Relaxed structures from a DFT study of interstitial O near the interface of amorphous HfO2 on amorphous InGaZnO4

They can include metastable forms and reference structures, such as a clean host or a free molecule. Learned potentials proposed many of the starting structures, and made any amorphous part.

A periodic cell (Ga20Hf40In20O161Zn20, charge +1, net moment 1 μB), relaxed in r2SCAN:
261
Lattice="11 0 0 0 11 0 0 0 26.3517" pbc="T T T"
O 7.85 1.014 0.105
O 6.067 8.382 0.119
In 1.723 9.297 0.215
O 4.392 5.713 0.411
O 5.195 0.077 0.452
O 3.445 8.265 0.647
Ga 0.851 4.357 0.675
In 9.535 2.169 0.89
O 10.336 5.58 0.873
Zn 5.219 2.026 0.976
O 0.201 7.946 1.108
Zn 6.961 7.476 1.613
O 7.592 9.79 1.557
O 7.174 5.414 1.705
In 4.831 9.559 1.8
In 9.707 9.574 1.84
O 0.754 10.275 1.828
In 1.866 1.029 1.898
O 1.836 5.396 1.91
Zn 7.256 0.611 2.033
O 0.732 2.842 1.95
O 3.649 2.134 2.161
Ga 8.99 5.508 2.237
In 3.647 6.622 2.171
O 8.768 7.477 2.276
O 6.63 2.405 2.352
Ga 0.653 6.77 2.465
O 9.249 0.792 2.599
O 9.188 3.642 2.672
Zn 2.901 3.783 2.742
O 5.366 7.768 2.803
O 3.205 10.429 2.824
Zn 6.215 4.207 2.955
O 1.985 7.827 3.109
O 4.477 4.883 3.328
O 5.885 10.893 3.346
O 10.437 5.937 3.615
Ga 1.609 9.609 3.573
Zn 4.24 0.928 3.677
In 0.074 3.829 3.771
Zn 8.097 2.481 3.932
O 10.326 9.289 3.909
O 1.199 0.594 4.073
O 1.981 4.018 4.454
O 7.654 6.042 4.543
In 9.123 7.623 4.519
In 10.172 0.376 4.585
In 5.797 7.292 4.815
Ga 6.825 10.446 4.844
O 3.667 6.867 4.903
O 6.663 3.361 5.011
O 7.319 8.727 4.971
O 8.148 0.761 5.2
O 10.199 2.64 5.207
In 3.671 4.851 5.325
O 3.752 1.514 5.384
O 2.026 9.403 5.444
Ga 7.23 4.867 5.904
In 1.999 0.591 6.089
Ga 2.984 8 6.141
Zn 5.19 2.346 6.282
O 5.608 5.68 6.303
O 6.002 0.065 6.374
O 9.924 7.51 6.474
O 10.93 10.742 6.485
O 4.744 8.435 6.751
Zn 0.382 8.8 6.776
O 3.556 3.55 6.948
Ga 10.634 3.052 6.957
Ga 7.685 0.994 7.077
O 8.338 4.902 7.389
O 1.827 7.406 7.418
O 0.109 4.761 7.456
Ga 4.864 10.131 7.478
O 0.979 1.9 7.628
Ga 9.781 6.089 7.586
O 6.457 2.277 7.726
O 3.12 10.689 7.721
O 9.175 2.174 7.755
Zn 5.43 6.87 7.833
O 3.486 4.702 7.892
O 8.429 10.611 8.065
Zn 1.71 5.646 8.234
In 10.37 0.399 8.436
O 7.13 7.255 8.712
O 0.579 9.538 8.824
In 7.813 3.468 8.939
O 5.718 10.401 9.071
Zn 2.053 2.212 9.155
In 7.545 9.178 9.236
O 10.271 6.689 9.334
Ga 2.362 9.972 9.271
Zn 5.537 1.375 9.451
O 4.52 6.401 9.471
O 3.957 2.599 9.566
Ga 4.233 4.476 9.719
O 3.645 8.901 10.022
Ga 10.881 8.361 10.084
O 6.157 4.46 10.155
O 2.289 5.503 10.184
O 2.151 0.437 10.314
O 7.207 1.94 10.28
O 10.092 0.947 10.411
O 9.074 3.975 10.545
In 6.364 6.627 10.633
O 9.254 9.056 10.606
Ga 3.14 7.187 10.657
Ga 9.65 5.7 10.785
O 1.424 2.759 10.948
O 1.375 7.985 11.109
O 6.511 8.8 11.113
Ga 4.94 9.857 11.087
O 5.109 0.681 11.341
In 8.313 0.607 11.36
Zn 0.635 0.62 11.562
In 3.399 1.807 11.572
Zn 6.741 3.301 11.75
Ga 1.698 4.421 11.654
O 8.22 6.441 11.652
O 3.674 4.038 11.826
O 10.976 5.183 11.949
O 4.562 6.824 12.009
In 9.803 3.228 12.435
In 8.601 8.461 12.582
O 0.242 9.981 12.588
O 4.245 9.473 12.781
O 7.925 2.156 12.89
Ga 4.492 5.243 12.921
Ga 1.041 8.368 12.997
O 8.1 10.511 13.06
O 10.817 1.617 13.19
O 6.203 4.529 13.197
O 2.7 1.052 13.357
O 2.01 6.723 13.445
O 10.398 7.487 13.387
Zn 5.502 8.246 13.46
O 1.376 3.971 13.558
Zn 7.778 5.805 13.748
O 7.212 7.632 13.842
O 9.41 4.592 14.001
Zn 10.284 10.775 13.985
Hf 0.235 5.727 14.131
Zn 3.303 10.335 14.176
Hf 1.461 2.164 14.461
Hf 7.437 0.971 14.651
O 4.218 5.466 14.733
O 1.855 8.881 14.742
O 5.673 2.26 15.078
Hf 2.985 7.137 15.265
O 4.714 8.197 15.296
Hf 5.681 4.234 15.415
O 8.994 10.908 15.425
O 0.698 0.348 15.527
O 8.451 2.375 15.726
O 7.348 5.224 15.696
O 6.104 10.832 15.727
O 1.643 5.661 15.83
O 2.903 2.628 15.855
O 0.113 2.84 15.898
O 10.201 6.032 15.91
O 3.378 10.722 16.077
Hf 9.197 4.285 16.205
Hf 4.53 1.27 16.531
Hf 10.037 1.193 16.592
Hf 1.303 9.748 16.716
Hf 5.828 9.04 16.761
O 7.513 8.073 16.921
O 2.398 7.862 17.129
O 10.804 8.275 17.132
O 5.386 4.278 17.346
Hf 0.599 6.426 17.448
Hf 1.776 3.369 17.476
O 10.887 4.345 17.653
O 10.479 10.619 17.831
O 5.079 7.402 17.892
O 5.851 1.469 18.042
O 8.309 4.627 17.971
Hf 6.744 6.111 18.144
Hf 9.037 8.771 18.133
O 9.331 2.002 18.309
O 3.469 2.286 18.272
O 2.251 10.264 18.352
O 5.105 9.915 18.523
O 1.023 1.969 18.615
O 2.118 5.156 18.552
O 7.962 10.418 18.576
Hf 3.542 8.498 19
Hf 5.214 3.217 19.153
O 8.116 7.193 19.186
Hf 9.824 3.804 19.308
O 10.587 6.125 19.319
Hf 9.65 0.439 19.646
Hf 6.301 0.246 19.749
Hf 2.547 0.845 19.673
O 5.835 5.297 19.697
O 1.658 7.772 19.677
O 9.976 8.916 19.979
O 6.835 2.499 20.167
O 4.549 1.267 20.374
Hf 1.387 5.766 20.372
O 8.63 4.796 20.548
O 0.495 0.177 20.608
O 4.257 7.595 20.649
O 2.978 9.921 20.613
O 0.435 4.027 20.712
O 9.665 2.226 20.777
O 4.15 3.829 20.781
O 8.097 0.177 20.939
Hf 9.259 6.714 20.9
Hf 0.797 9.124 21.027
O 2.259 1.993 21.378
O 5.972 9.917 21.443
Hf 4.675 5.715 21.575
Hf 7.545 3.53 21.725
O 0.162 7.027 21.75
Hf 0.37 2.24 21.869
O 7.888 7.829 21.852
O 2.549 5.933 21.985
Hf 4.172 9.214 22.241
Hf 4.112 2.328 22.306
O 6.514 5.189 22.274
Hf 7.886 9.776 22.393
O 2.068 8.686 22.606
O 10.042 9.558 22.577
O 4.011 0.216 22.83
O 6.155 2.415 22.878
O 8.966 5.653 22.865
O 5.086 7.37 23.08
O 4.147 4.281 23.199
O 8.69 2.901 23.278
Hf 1.519 6.956 23.443
O 0.59 0.808 23.451
O 0.394 3.397 23.513
Hf 7.248 6.705 23.541
O 8.49 0.115 24.043
O 7.241 8.747 24.117
O 3.249 2.115 24.285
Hf 9.675 4.418 24.353
Hf 10.384 10.417 24.375
O 3.968 9.254 24.5
O 6.103 0.3 24.552
Hf 7.277 1.995 24.57
O 0.091 6.015 24.616
O 2.951 6.334 24.693
Hf 4.102 0.232 24.849
O 5.895 5.816 24.868
O 0.58 8.629 24.88
Hf 1.191 2.058 24.993
Hf 3.995 4.341 25.16
O 8.468 6.313 25.266
Hf 4.585 7.399 25.289
O 5.565 3.05 25.715
O 8.235 3.565 25.651
Hf 7.238 10.011 25.762
O 10.772 0.811 25.925
O 10.736 3.341 25.904
Hf 10.127 7.264 25.868
O 9.272 9.251 25.934
O 2.256 3.682 26.003
O 2.366 0.37 26.095
Zn 6.856 4.83 26.241

A periodic cell (Ga20Hf40In20O161Zn20, charge -1, net moment 1 μB), relaxed in r2SCAN:
261
Lattice="11 0 0 0 11 0 0 0 26.3517" pbc="T T T"
O 7.938 1.124 0.077
O 6.121 8.406 0.069
In 1.727 9.427 0.263
O 4.388 5.788 0.387
O 5.177 0.108 0.477
O 3.474 8.377 0.644
Ga 0.91 4.285 0.692
Zn 5.2 2.058 0.907
In 9.689 2.087 0.95
O 10.463 5.64 0.878
O 0.233 8.036 1.095
O 7.656 9.842 1.529
Zn 6.991 7.596 1.641
O 7.229 5.482 1.658
In 9.712 9.569 1.845
O 1.883 5.317 1.915
O 0.748 10.374 1.924
Zn 7.31 0.685 2.049
O 0.752 2.779 1.978
In 4.771 9.729 1.951
In 3.685 6.702 2.143
O 3.709 2.212 2.247
Ga 9.034 5.523 2.189
In 1.975 1.054 2.349
Ga 0.637 6.692 2.345
O 8.835 7.484 2.258
O 6.473 2.462 2.394
O 9.266 3.666 2.576
O 9.264 0.876 2.707
Zn 3.057 3.912 2.814
O 5.373 7.896 2.802
Zn 6.321 4.371 2.997
O 1.987 7.697 3.042
O 3.108 10.368 3.001
O 4.553 5.1 3.321
O 5.856 0.014 3.419
O 10.472 5.91 3.599
Ga 1.559 9.413 3.555
Zn 5.065 1.777 3.7
In 0.179 3.843 3.798
O 10.381 9.274 3.894
Zn 8.349 2.507 3.953
O 1.166 0.823 4.339
O 2.09 3.985 4.538
O 7.621 6.144 4.534
In 9.136 7.619 4.49
In 10.155 0.317 4.639
O 6.952 3.531 4.809
In 5.743 7.405 4.833
O 7.368 8.775 4.877
Ga 6.826 10.475 4.864
O 3.631 6.953 5.052
O 8.161 0.781 5.241
O 10.125 2.74 5.192
O 4.714 2.949 5.16
In 3.75 4.926 5.432
O 1.809 9.255 5.4
Ga 7.264 4.957 5.901
In 1.822 0.308 6.272
O 5.645 5.719 6.33
Ga 2.973 8.104 6.35
O 6.02 0.061 6.385
O 9.864 7.429 6.471
O 4.855 8.573 6.644
O 10.763 10.606 6.559
Zn 0.323 8.655 6.841
Ga 10.535 2.997 6.973
O 3.58 0.99 7.095
Ga 7.517 1.056 7.064
Zn 4.557 2.587 7.053
O 8.309 4.901 7.422
O 1.756 7.219 7.436
Ga 4.615 10.36 7.399
O 3.444 4.303 7.547
O 0.065 4.675 7.495
Ga 9.779 6.032 7.609
O 2.803 9.731 7.646
O 0.813 1.804 7.693
O 9.06 2.17 7.761
O 6.346 2.369 7.767
Zn 5.447 7.052 7.753
Zn 1.806 5.408 8.03
O 8.237 10.721 8.197
In 10.225 0.353 8.481
O 7.098 7.282 8.727
In 7.732 3.46 8.946
O 0.38 9.451 8.883
Zn 2.075 2.043 9.101
O 5.456 10.392 9.061
In 7.331 9.231 9.232
O 4.434 6.391 9.259
Ga 4.19 4.489 9.357
O 10.12 6.621 9.37
Ga 2.203 9.693 9.372
Zn 5.488 1.303 9.53
O 3.934 2.61 9.579
O 6.045 4.455 10.089
O 2.38 5.259 10.123
Ga 10.696 8.276 10.114
O 2.175 0.305 10.22
O 3.547 8.761 10.189
O 7.142 1.912 10.317
O 10.045 0.937 10.459
O 8.922 3.918 10.637
In 6.272 6.583 10.572
Ga 3.078 7.008 10.591
O 9.102 9.054 10.628
Ga 9.566 5.624 10.823
O 1.392 2.594 10.943
O 1.261 7.837 11.034
O 6.39 8.756 11.119
Ga 4.805 9.792 11.15
In 8.258 0.549 11.361
O 5.062 0.604 11.433
Zn 0.646 0.595 11.53
In 3.377 1.752 11.589
Ga 1.672 4.266 11.643
Zn 6.73 3.281 11.729
O 8.123 6.39 11.657
O 10.969 5.099 11.892
O 4.502 6.648 11.902
O 3.487 3.827 12.155
In 9.78 3.146 12.463
O 0.254 9.925 12.539
In 8.503 8.404 12.569
O 4.158 9.339 12.842
O 7.889 2.095 12.909
Ga 4.443 5.137 12.91
Ga 1.006 8.29 12.935
O 8.034 10.453 13.065
O 10.762 1.525 13.217
O 6.171 4.46 13.183
O 2.595 0.943 13.328
O 10.345 7.425 13.319
O 1.976 6.668 13.415
Zn 5.473 8.198 13.502
O 1.19 3.876 13.587
Zn 7.732 5.742 13.716
O 7.166 7.572 13.878
Zn 10.253 10.687 13.942
O 9.367 4.554 13.983
Hf 0.206 5.675 14.102
Zn 3.232 10.279 14.183
Hf 1.419 2.08 14.47
Hf 7.404 0.927 14.637
O 4.232 5.471 14.729
O 1.794 8.816 14.736
O 5.64 2.224 15.091
Hf 2.957 7.111 15.245
O 4.686 8.166 15.347
Hf 5.658 4.203 15.415
O 8.962 10.845 15.397
O 0.66 0.287 15.514
O 8.421 2.326 15.719
O 7.337 5.168 15.684
O 6.067 10.791 15.724
O 2.876 2.579 15.842
O 1.635 5.625 15.804
O 0.081 2.771 15.923
O 10.191 5.983 15.889
O 3.323 10.697 16.07
Hf 9.188 4.234 16.194
Hf 4.517 1.219 16.537
Hf 9.996 1.131 16.566
Hf 1.298 9.713 16.717
Hf 5.841 8.999 16.77
O 7.523 8.014 16.923
O 2.39 7.824 17.123
O 10.793 8.233 17.119
O 5.378 4.273 17.348
Hf 0.595 6.388 17.428
Hf 1.774 3.334 17.472
O 10.894 4.321 17.639
O 10.492 10.584 17.814
O 5.102 7.388 17.923
O 5.87 1.463 18.025
O 8.319 4.593 17.961
Hf 6.763 6.086 18.141
Hf 9.043 8.737 18.134
O 9.34 1.964 18.291
O 3.478 2.255 18.257
O 2.243 10.247 18.352
O 2.123 5.128 18.535
O 5.103 9.922 18.491
O 7.965 10.387 18.542
O 1.031 1.973 18.656
Hf 3.555 8.491 19
Hf 5.23 3.201 19.151
O 8.135 7.164 19.193
Hf 9.855 3.759 19.301
O 10.61 6.121 19.305
Hf 9.701 0.407 19.637
Hf 6.336 0.246 19.73
Hf 2.571 0.828 19.684
O 5.867 5.279 19.699
O 1.683 7.765 19.677
O 9.992 8.934 19.96
O 6.863 2.498 20.156
O 4.58 1.27 20.357
Hf 1.412 5.761 20.362
O 8.664 4.765 20.528
O 0.544 0.152 20.599
O 4.282 7.589 20.636
O 3.029 9.92 20.595
O 9.738 2.187 20.741
O 0.446 4.036 20.722
O 4.171 3.826 20.773
O 8.132 0.176 20.903
Hf 9.285 6.678 20.905
Hf 0.816 9.113 21.025
O 2.29 1.987 21.379
O 6.018 9.913 21.406
Hf 4.707 5.72 21.579
Hf 7.561 3.536 21.729
O 0.187 7.024 21.734
O 7.939 7.827 21.844
Hf 0.405 2.244 21.889
O 2.576 5.937 21.969
Hf 4.222 9.217 22.231
Hf 4.155 2.329 22.308
O 6.55 5.202 22.272
Hf 7.933 9.777 22.375
O 10.091 9.554 22.545
O 2.106 8.697 22.582
O 4.085 0.223 22.805
O 8.99 5.641 22.843
O 6.198 2.425 22.874
O 5.134 7.384 23.05
O 8.788 2.87 23.202
O 4.184 4.295 23.188
O 0.633 0.813 23.446
Hf 1.564 6.974 23.441
O 0.462 3.399 23.523
Hf 7.276 6.735 23.552
O 8.538 0.136 23.995
O 7.267 8.792 24.085
O 3.291 2.105 24.254
Hf 9.74 4.42 24.305
O 4.019 9.267 24.445
Hf 10.42 10.416 24.357
O 6.152 0.348 24.605
Hf 7.379 2.008 24.561
O 0.129 6.031 24.581
O 2.995 6.364 24.664
Hf 4.145 0.234 24.838
O 5.915 5.861 24.862
O 0.636 8.651 24.869
Hf 1.265 2.013 25.026
Hf 4.024 4.404 25.15
O 8.522 6.413 25.236
Hf 4.626 7.464 25.318
O 8.225 3.69 25.488
O 5.582 3.127 25.711
Hf 10.19 7.309 25.835
Hf 7.283 10.032 25.79
O 10.826 0.758 25.915
O 10.754 3.318 25.918
O 9.309 9.27 25.881
O 2.41 0.374 26.022
O 2.3 3.677 25.972
Zn 6.861 4.856 26.234

A periodic cell (Ga20Hf40In20O161Zn20), relaxed in r2SCAN:
261
Lattice="11 0 0 0 11 0 0 0 26.3517" pbc="T T T"
O 7.917 1.12 0.11
O 6.121 8.421 0.08
In 1.728 9.426 0.268
O 4.428 5.788 0.385
O 5.173 0.122 0.468
O 3.475 8.368 0.636
Ga 0.913 4.307 0.69
Zn 5.143 2.082 0.894
O 10.454 5.652 0.868
In 9.684 2.116 0.953
O 0.229 8.046 1.103
Zn 6.987 7.617 1.645
O 7.628 9.869 1.553
O 7.222 5.502 1.665
In 9.716 9.588 1.84
O 1.897 5.359 1.883
In 4.769 9.734 1.936
O 0.751 10.39 1.922
Zn 7.274 0.713 2.025
O 0.742 2.8 1.981
O 3.683 2.247 2.219
Ga 9.036 5.549 2.174
In 3.697 6.699 2.156
O 8.817 7.518 2.228
In 1.971 1.074 2.339
O 6.444 2.468 2.362
Ga 0.658 6.72 2.36
O 9.259 3.687 2.562
O 9.229 0.895 2.713
O 5.371 7.907 2.806
Zn 3.03 3.921 2.858
Zn 6.358 4.371 3.037
O 2.006 7.734 3.043
O 3.125 10.395 2.986
O 4.573 5.081 3.316
O 5.873 0.062 3.388
O 10.445 5.953 3.578
Ga 1.579 9.454 3.569
Zn 5.052 1.83 3.724
In 0.13 3.876 3.79
O 10.363 9.28 3.888
Zn 8.399 2.496 3.975
O 1.183 0.747 4.333
O 2.003 4.137 4.514
O 7.614 6.161 4.524
In 9.122 7.639 4.498
In 10.153 0.306 4.656
O 7.022 3.521 4.773
In 5.742 7.379 4.838
O 7.34 8.782 4.868
Ga 6.799 10.48 4.856
O 4.414 2.861 5.138
O 3.641 6.911 5.055
O 10.161 2.689 5.185
O 8.154 0.748 5.258
O 1.835 9.245 5.408
In 3.751 4.873 5.456
Ga 7.287 4.932 5.873
In 1.833 0.291 6.287
O 5.659 5.673 6.326
Ga 2.979 8.067 6.346
O 5.964 0.069 6.371
O 9.861 7.422 6.472
O 10.774 10.584 6.561
O 4.86 8.534 6.662
Zn 0.329 8.636 6.851
Zn 4.591 2.497 6.958
Ga 10.541 2.98 6.975
Ga 7.515 1.023 7.065
O 3.544 0.963 7.264
O 8.313 4.883 7.412
O 1.755 7.203 7.439
Ga 4.622 10.307 7.437
O 0.062 4.661 7.489
O 3.433 4.276 7.571
Ga 9.777 6.02 7.607
O 0.814 1.784 7.692
O 9.052 2.154 7.749
O 2.81 9.695 7.663
O 6.33 2.331 7.776
Zn 5.473 6.999 7.752
Zn 1.808 5.383 8.033
O 8.239 10.689 8.179
In 10.227 0.338 8.478
O 7.119 7.253 8.727
In 7.74 3.451 8.937
O 0.379 9.433 8.881
Zn 2.143 1.988 9.061
O 5.484 10.375 9.085
In 7.372 9.195 9.239
Ga 4.202 4.465 9.346
O 4.456 6.367 9.273
O 10.124 6.605 9.37
Ga 2.195 9.66 9.397
Zn 5.501 1.308 9.525
O 3.964 2.596 9.618
O 6.067 4.436 10.082
O 2.384 5.256 10.13
Ga 10.702 8.256 10.114
O 2.192 0.278 10.23
O 3.567 8.737 10.183
O 7.153 1.896 10.31
O 10.046 0.925 10.45
O 8.914 3.904 10.646
In 6.286 6.559 10.575
Ga 3.094 6.989 10.595
O 9.114 9.041 10.633
Ga 9.566 5.609 10.824
O 1.412 2.576 10.924
O 1.279 7.851 11.028
O 6.405 8.731 11.12
Ga 4.835 9.784 11.097
In 8.271 0.545 11.372
O 5.08 0.6 11.412
Zn 0.651 0.598 11.517
In 3.381 1.748 11.596
Ga 1.674 4.248 11.632
Zn 6.754 3.29 11.724
O 8.132 6.383 11.665
O 10.972 5.087 11.888
O 4.517 6.66 11.928
O 3.488 3.825 12.163
In 9.786 3.145 12.475
O 0.258 9.927 12.539
In 8.515 8.399 12.58
O 4.216 9.403 12.826
O 7.894 2.092 12.909
Ga 4.446 5.13 12.917
Ga 1.009 8.292 12.934
O 8.038 10.447 13.07
O 10.772 1.52 13.212
O 6.178 4.46 13.185
O 2.618 0.941 13.34
O 10.354 7.421 13.314
O 1.982 6.67 13.416
Zn 5.475 8.184 13.458
O 1.19 3.87 13.584
Zn 7.734 5.742 13.72
O 7.165 7.572 13.881
Zn 10.264 10.687 13.946
O 9.37 4.554 13.988
Hf 0.214 5.669 14.1
Zn 3.238 10.27 14.186
Hf 1.427 2.078 14.468
Hf 7.412 0.928 14.642
O 4.234 5.462 14.736
O 1.809 8.82 14.727
O 5.648 2.222 15.093
Hf 2.962 7.1 15.244
O 4.692 8.164 15.303
Hf 5.666 4.201 15.415
O 8.973 10.85 15.401
O 0.668 0.287 15.519
O 8.43 2.33 15.722
O 7.34 5.177 15.691
O 6.075 10.793 15.727
O 2.882 2.575 15.842
O 1.637 5.618 15.805
O 0.092 2.773 15.924
O 10.197 5.987 15.886
O 3.34 10.682 16.077
Hf 9.19 4.239 16.196
Hf 4.519 1.219 16.535
Hf 10.006 1.137 16.573
Hf 5.831 8.999 16.749
Hf 1.301 9.711 16.716
O 7.519 8.032 16.925
O 2.392 7.826 17.117
O 10.794 8.238 17.122
O 5.384 4.276 17.349
Hf 0.595 6.39 17.424
Hf 1.775 3.337 17.466
O 10.893 4.326 17.637
O 10.49 10.588 17.827
O 5.087 7.385 17.897
O 5.867 1.462 18.027
O 8.321 4.606 17.965
Hf 6.765 6.091 18.133
Hf 9.044 8.748 18.136
O 9.344 1.98 18.296
O 3.477 2.258 18.256
O 2.244 10.247 18.353
O 2.123 5.132 18.534
O 5.111 9.914 18.49
O 7.975 10.403 18.56
O 1.031 1.973 18.651
Hf 3.555 8.493 18.991
Hf 5.227 3.204 19.145
O 8.131 7.172 19.189
Hf 9.854 3.781 19.304
O 10.612 6.116 19.307
Hf 9.689 0.429 19.64
Hf 6.331 0.246 19.728
Hf 2.563 0.834 19.677
O 5.866 5.289 19.697
O 1.687 7.767 19.676
O 9.991 8.903 19.973
O 6.857 2.502 20.156
O 4.574 1.272 20.357
Hf 1.416 5.762 20.36
O 8.663 4.784 20.537
O 0.53 0.158 20.602
O 4.288 7.598 20.634
O 3.019 9.921 20.597
O 0.451 4.037 20.722
O 9.718 2.21 20.755
O 4.164 3.833 20.763
O 8.126 0.188 20.916
Hf 9.288 6.704 20.897
Hf 0.82 9.116 21.019
O 2.283 1.988 21.378
O 6.011 9.919 21.411
Hf 4.711 5.722 21.564
Hf 7.568 3.536 21.72
O 0.191 7.031 21.737
O 7.931 7.84 21.85
Hf 0.399 2.252 21.887
O 2.579 5.947 21.97
Hf 4.216 9.224 22.222
Hf 4.147 2.332 22.293
O 6.549 5.203 22.276
Hf 7.929 9.793 22.383
O 2.099 8.703 22.589
O 10.07 9.568 22.56
O 4.071 0.23 22.801
O 8.993 5.66 22.849
O 6.192 2.435 22.875
O 5.133 7.38 23.054
O 8.766 2.887 23.225
O 4.179 4.3 23.172
Hf 1.559 6.977 23.436
O 0.623 0.822 23.453
O 0.448 3.407 23.523
Hf 7.282 6.742 23.54
O 8.521 0.141 24.026
O 7.253 8.798 24.093
O 3.291 2.123 24.253
Hf 9.732 4.433 24.317
O 4.022 9.274 24.44
Hf 10.416 10.428 24.365
O 6.14 0.362 24.6
Hf 7.346 2.038 24.566
O 0.123 6.045 24.585
O 2.995 6.366 24.677
Hf 4.13 0.245 24.829
O 5.901 5.86 24.855
O 0.622 8.665 24.879
Hf 1.252 2.027 25.026
Hf 4.013 4.398 25.125
O 8.509 6.42 25.24
Hf 4.62 7.476 25.303
O 8.218 3.696 25.521
O 5.582 3.132 25.696
Hf 10.182 7.317 25.843
Hf 7.273 10.049 25.772
O 10.807 0.783 25.924
O 10.754 3.338 25.919
O 9.296 9.287 25.911
O 2.396 0.376 26.01
O 2.296 3.689 25.965
Zn 6.843 4.875 26.247
